{"formula": "Pt–Pb pair (neutral atoms, isolated)", "case": "lowest electronic state found, head-on collision, by centre-of-mass energy", "xc": "scalar-relativistic MP2", "remark": "not checked against measurements; lacks spin-orbit coupling, which matters here", "distance of closest approach at 1 eV [Å]": 1.906, "distance of closest approach at 3 eV [Å]": 1.857, "distance of closest approach at 10 eV [Å]": 1.737, "distance of closest approach at 30 eV [Å]": 1.561, "distance of closest approach at 100 eV [Å]": 1.308}
{"formula": "TiCp(NH)Cl2 adsorbed on N/Ti-terminated TiN(100)", "xc": "rev-vdW-DF2", "remark": "some starts fell apart, so it may be short-lived", "q_Bader(ads) [e]": -0.81, "adsorption-induced work function shift Δφ for a surface area of 1.07 nm² per adsorbate [eV]": 0.12, "highest-frequency harmonic mode of the adsorbate [cm^-1]": 3399}